[r2SCAN-D4//ωB97X-D3(BJ)] the gas-phase ion-pair formation e⁻ + InH(NH2) → In(NH2)⁺ + H⁻ + e⁻ (remark: not checked against measurements): 0 K thermochemical threshold energy = 8.36 eV
[CCSD(T)//ωB97X-D3(BJ)] the gas-phase ion-pair formation e⁻ + HfCl2(OEt) → HfCl(OEt)⁺ + Cl⁻ + e⁻ (remark: not checked against measurements): 0 K thermochemical threshold energy = 8.39 eV
[r2SCAN-D4//ωB97X-D3(BJ)] H-atom loss on electron ionization of gaseous GaHI2 (products: GaI2⁺ + H + 2 e⁻) (remark: not checked against measurements): 0 K thermochemical threshold energy = 10.43 eV
[ωB97M-V//ωB97X-D3(BJ)] gas-phase electron-impact dissociative ionization SiF2Cl2 + e⁻ → F⁺ + SiFCl2 + 2e⁻ (remark: not checked against measurements): 0 K thermochemical threshold energy = 24.21 eV